Computed values

SnTiSe4O12 [P-1, triclinic] | GGA-PBE (remark: doubtful: it includes the strain energy of another functional's geometry) | mixing enthalpy with respect to P21/c TiSe2O6 and P21/c SnSe2O6 0.492 meV atom⁻¹